DFT results

RuFe2Al3 (space group P4/mmm), (110) surface, 6.2 Å film by HSE06 (remark: doubtful) → E<sub>vac</sub> − E<sub>F</sub> 4.64 eV
hexagonal Mg<sub>3</sub>Y<sub>3</sub>Pt<sub>2</sub>Al (space group P-62m, No. 189), (10-10) surface plane, 19.3 Å thick by HSE06 → E<sub>vac</sub> − E<sub>F</sub> 3.17 eV
tetragonal NiZnAl<sub>4</sub> (space group I4<sub>1</sub>/amd, No. 141), (110) surface plane, 6.1 Å thick by r2SCAN → E<sub>vac</sub> − E<sub>F</sub> 4.59 eV
tetragonal Hf<sub>2</sub>Ge (space group I4/mcm, No. 140), (100) surface plane, 13.1 Å thick by r2SCAN → E<sub>vac</sub> − E<sub>F</sub> 2.97 eV
tetragonal Mg<sub>4</sub>Rh<sub>5</sub>Zn (space group P4/mmm, No. 123), (110) surface plane, 8.7 Å thick by r2SCAN → E<sub>vac</sub> − E<sub>F</sub> 4.38 eV
cubic MoCo<sub>2</sub>Al (space group Fm-3m, No. 225), (110) surface plane, 10.3 Å thick by PBEsol → E<sub>vac</sub> − E<sub>F</sub> 4.77 eV
tetragonal UCoP<sub>2</sub> (space group P4/nmm, No. 129), (100) surface plane, 5.5 Å thick by BEEF-vdW → E<sub>vac</sub> − E<sub>F</sub> 3.97 eV
monoclinic Y<sub>6</sub>CuSe<sub>3</sub>S<sub>2</sub> (space group C2/m, No. 12), (010) surface plane, 17.8 Å thick by r2SCAN → E<sub>vac</sub> − E<sub>F</sub> 2.62 eV
Sc3PtZn3Si2 (space group P-62m), (10-10) surface, 22.5 Å film by HSE06 → E<sub>vac</sub> − E<sub>F</sub> 3.34 eV
orthorhombic Au<sub>6</sub>CuAl<sub>2</sub> (space group Fmmm, No. 69), (001) surface plane, 18.6 Å thick by HSE06 → E<sub>vac</sub> − E<sub>F</sub> 4.67 eV
orthorhombic NbWB (space group Cmcm, No. 63), (001) surface plane, 4.7 Å thick by PBEsol → E<sub>vac</sub> − E<sub>F</sub> 4.05 eV
tetragonal La<sub>3</sub>ScZn<sub>4</sub> (space group P4/mmm, No. 123), (110) surface plane, 9.8 Å thick by HSE06 → E<sub>vac</sub> − E<sub>F</sub> 3.03 eV
Y4ScAg5 (space group P4/mmm), (110) surface, 7.4 Å film by HSE06 → E<sub>vac</sub> − E<sub>F</sub> 3.25 eV
rhombohedral RbCrSe<sub>2</sub> (space group R3m, No. 160), (11-20) surface plane, 3.8 Å thick by HSE06 (remark: doubtful) → E<sub>vac</sub> − E<sub>F</sub> 3.77 eV
MnNi<sub>2</sub>Al<sub>3</sub>, thin film exposing the (110) face, ~8 Å thick, outermost Al replaced by Zn by HSEsol (remark: doubtful) → E<sub>vac</sub> − E<sub>F</sub> 4.67 eV
Zr2MoGe2 (space group P4/mbm), (100) surface, 6.8 Å film by HSE06 → E<sub>vac</sub> − E<sub>F</sub> 3.93 eV
orthorhombic NiAu<sub>5</sub>Cu<sub>6</sub> (space group Cmmm, No. 65), (010) surface plane, 11.7 Å thick by r2SCAN → E<sub>vac</sub> − E<sub>F</sub> 4.80 eV
Mg2InBi (space group Pmmn), (100) surface, 13.3 Å film by PBEsol (remark: doubtful: the cells may differ in a second way, such as a distortion that only some of them made, so their differences needn't come from the stated change) → E<sub>vac</sub> − E<sub>F</sub> 3.80 eV
tetragonal TiTa<sub>4</sub>Mo<sub>5</sub> (space group P4/mmm, No. 123), (101) surface plane, 9.4 Å thick by r2SCAN → E<sub>vac</sub> − E<sub>F</sub> 3.87 eV
tetragonal TiGa (space group I4<sub>1</sub>/amd, No. 141), (001) surface plane, 14.4 Å thick by LDA → E<sub>vac</sub> − E<sub>F</sub> 3.93 eV
hexagonal Mo<sub>3</sub>Ru<sub>2</sub>Ni (space group P-6m2, No. 187), (11-20) surface plane, 6.8 Å thick by PBEsol → E<sub>vac</sub> − E<sub>F</sub> 4.34 eV
tetragonal PtPd<sub>3</sub>Au<sub>2</sub> (space group P4/mmm, No. 123), (110) surface plane, 11.9 Å thick by PBEsol → E<sub>vac</sub> − E<sub>F</sub> 5.41 eV
BaAu2ZnIn (space group I-4m2), (100) surface, 4.5 Å film by PBEsol → E<sub>vac</sub> − E<sub>F</sub> 3.22 eV
Cu<sub>2</sub>Sn<sub>3</sub>, thin film exposing the (0001) face, ≈13-Å-thick layer by PBEsol → E<sub>vac</sub> − E<sub>F</sub> 4.18 eV